Q: What does rev-vdW-DF2//r2SCAN+rVV10 give for MoO2Cl2 adsorbed on a full inhibitor layer of bis(dimethylamino)dimethylsilane (bound by SiMe2(NMe2)2 + H* → SiC4H12N* + C2H7N; 3.1 per nm²) on amorphous Ta<sub>2</sub>O<sub>5</sub> with 4.7×10¹⁴ OH/cm² (lateral cell area: 1.27 nm²) (remark: not checked against measurements; one patch of a glass that a learned potential made; the slab has a lower form)?
A: The energy of molecular adsorption, with negative values meaning bound is -0.72 eV.

Q: What does HSE06-D3(BJ)//r2SCAN+rVV10 give for trimethylaluminium adsorbed on amorphous SiO<sub>2</sub> with 4.1×10¹⁴ OH/cm² (lateral cell area: 1.45 nm²) (remark: not checked against measurements; one patch of a glass that a learned potential made; the slab has a lower form)?
A: The energy of molecular adsorption, with negative values meaning bound is -1.10 eV.